zincblende carborundum, W dopant on a C site, 1×10²⁰ cm⁻³ defects in the +4 charge state, W displaced on relaxation into an interstitial–vacancy-like pair, without phonon–carrier scattering; HSE06 (partly with r2SCAN force constants) + T-matrix and Boltzmann transport (remark: the same calculation in r2SCAN missed its lab check on dopants that give free carriers; the defect's scattering is probably a little low); avg. phonon-defect relaxation rate 1/τ_def (f = 2 THz): 11 ns⁻¹; avg. phonon-defect relaxation rate 1/τ_def (f = 3 THz): 170 ns⁻¹; avg. phonon-defect relaxation rate 1/τ_def (f = 4 THz): 570 ns⁻¹; avg. phonon-defect relaxation rate 1/τ_def (f = 6 THz): 360 ns⁻¹; avg. phonon-defect relaxation rate 1/τ_def (f = 8 THz): 250 ns⁻¹; avg. phonon-defect relaxation rate 1/τ_def (f = 12 THz): 240 ns⁻¹